DFT results

We ran ωB97X-D3(BJ) on Cl + W(CH₃)₆ → HCl + W(CH₂)(CH₃)₅ (abstraction, gas phase) and found that its newly formed Cl–H bond distance in product 2 is 1.28 angstrom, its Cl–H Mayer bond order in the second product (new bond) is 0.99 and its q(Cl) (Hirshfeld, second product) is -0.13 e.